When a neutral Hf vacancy (VHf) (site 1 of 2) in Hf$_{2}$Zr$_{2}$TiN$_{5}$ (I4mm) (supercell size: 50 atoms, reference: pure elements) is calculated with r2SCAN+SOC (remark: doubtful: it includes the strain energy of another functional's geometry), the defect formation energy is 1.57 eV.